Simulation summary

RhFeCaGe2 (space group I-4m2) / r²SCAN / shear modulus 50.7 GPa / Young's modulus (Y) 130 GPa / Poisson's ratio (μ) 0.28 / mass density 6.53 g cm⁻³ / bulk modulus of elasticity 100 GPa / A^U 0.12
AlCa2Ge (space group Amm2) / r²SCAN / shear modulus 35.4 GPa / Young's modulus (Y) 84.4 GPa / Poisson's ratio (μ) 0.19 / mass density 2.83 g cm⁻³ / bulk modulus of elasticity 45.1 GPa / A^U 0.18